First-principles data

CrPb₂O₅ in C2/m by r²SCAN -> bulk elastic modulus 41 GPa
AuCrSe4 in P2/m by r²SCAN -> energy separation to the next valence band of the same spin 0.55 eV
Ta₂Se in P4/nmm by r2SCAN+rVV10 -> interband imaginary permittivity ε″ at 3 eV 12, interband imaginary permittivity ε″ at 5 eV 9.6
AlCoY₃ in C2/m by r²SCAN -> avg. spin mag. moment per Co integration sphere 1.14 Bohr magnetons
WRbF₆ in P1̄ by r2SCAN+U -> mean atoms-in-molecules (AIM) basin volume for Rb 25.5 Å³, mean atoms-in-molecules (AIM) basin volume for W 9.4 Å³, mean atoms-in-molecules (AIM) basin volume for F 15.6 Å³
CoYCa in Cmcm by r²SCAN -> bulk elastic modulus 33 GPa
Sc₄B₃C₄ in Cmmm by r²SCAN -> volume 11.3 Å^3/atom
K₄U₅O₂₁Te₂ in P1̄ by r2SCAN shifted to the HSE06 gap + spin-orbit coupling -> direct absorption edge (α = 1 μm⁻¹) 3.52 eV, calculated absorption onset energy minus bandgap 0.11 eV, direct absorption edge (α = 10 μm⁻¹) 4.28 eV, direct optical absorption coefficient α at λ = 589 nm 0.00 per μm, theoretical maximum power conversion efficiency of a 0.5 μm thick solar cell from direct absorption 1.1 %